Calculated properties

tetragonal SrC2 (I4/mmm, tetragonal), neutral C monovacancy (V_C), supercell size: 48 atoms by r²SCAN → calculated gap between filled and empty levels 0.000 eV
Ge3Si6C (Cm, monoclinic), neutral H interstitial (H_i), supercell size: 30 atoms by optB88-vdW (remark: doubtful: the moment doesn't fit the electron count, so bands are partly filled on this k-mesh) → calculated gap between filled and empty levels 0.000 eV